hydroxylated monoclinic HfO2(-111), with 2.3 terminal OH and 2.3 bridging OH per nm², surface Hf atom (bonded to 6 O and H, and to C of the adsorbate; 1.8 Å below the adsorbate-free surface's top heavy atom) beside intact adsorbed BMe3, coverage 0.76 per nm² by PBEsol ΔSCF on r²SCAN+rVV10 geometries (remark: its lab check passed, but had no case like this; less sure for a transition metal in a compound) -> Hf 4f7/2 chemical shift referenced to the substrate's own Hf 4f7/2 line 0.16 eV